{"formula": "Ti3NbO8", "sg": "No. 36", "xc": "r2SCAN+U", "hole effective mass along the a axis [m_e]": 1.6, "hole effective mass along the b axis [m_e]": 2.2, "hole mass parallel to the c-axis [m_e]": 22}
{"formula": "FrZnGaF6", "sg": "No. 74", "xc": "r2SCAN meta-GGA", "hole effective mass along the a axis [m_e]": 1.0, "hole mass parallel to the c-axis [m_e]": 4.6, "hole effective mass along the b axis [m_e]": 5.8}
{"formula": "Zn2Ni3O8", "sg": "No. 12", "xc": "r2SCAN+U", "hole effective mass along the b axis [m_e]": 1.5, "hole effective mass perpendicular to the bc plane [m_e]": 3.3, "hole mass parallel to the c-axis [m_e]": 24}
{"formula": "VOF", "sg": "No. 5", "xc": "r2SCAN+U", "hole effective mass mh* at 5° from the (100) normal [m_e]": 8.8, "hole effective mass along the b axis [m_e]": 12, "mh at 5° to [001] [m_e]": 34}
{"formula": "CsYCoBr6", "sg": "C2", "xc": "r2SCAN+U+rVV10", "hole effective mass along the b axis [m_e]": 3.7, "hole effective mass along the a axis [m_e]": 3.9, "hole mass parallel to the c-axis [m_e]": 18}
{"formula": "Na5Pr4Ge4O16F", "sg": "No. 82", "xc": "r2SCAN meta-GGA", "hole mass parallel to the c-axis [m_e]": 4.8}
{"formula": "AgNbS4", "sg": "No. 1", "xc": "r2SCAN meta-GGA", "hole band mass in a direction inclined at 16° to [100] [m_e]": 0.80, "hole mass mh at 17 degrees from [111] [m_e]": 1.8, "hole mass mh at 3 degrees from [01−1] [m_e]": 4.7}
{"formula": "C17H17BrN2", "sg": "P-1", "xc": "r2SCAN+rVV10", "hole band mass in a direction inclined at 2° to [100] [m_e]": 7.5, "effective mass of holes at 15° to the ab-plane normal [m_e]": 16}
{"formula": "durangite (NaAl(AsO4)F)", "xc": "r2SCAN meta-GGA", "hole effective mass mh* at 9° from the (100) normal [m_e]": 2.2, "hole effective mass along the b axis [m_e]": 2.8, "mh at 9° to [001] [m_e]": 6.9}
{"formula": "Rb2NdErTe4", "sg": "No. 10", "xc": "r2SCAN+rVV10", "hole effective mass along the b axis [m_e]": 0.38, "hole effective mass along the a axis [m_e]": 0.38, "effective hole mass along the ab-plane normal [m_e]": 2.4}
{"formula": "AgMoO3F", "sg": "No. 11", "xc": "r2SCAN meta-GGA", "hole effective mass along the a axis [m_e]": 1.2, "hole effective mass along the b axis [m_e]": 1.9, "effective hole mass along the ab-plane normal [m_e]": 30}
{"formula": "BaMgTaN3", "sg": "No. 63", "xc": "r2SCAN meta-GGA", "hole mass parallel to the c-axis [m_e]": 0.55, "hole effective mass along the a axis [m_e]": 0.56, "hole effective mass along the b axis [m_e]": 2.9}